According to DFT-r2SCAN, the K_i defect in cubic cerium(IV) oxide has a nearest-neighbour K–O distance, charge state 0 of 2.44 Å.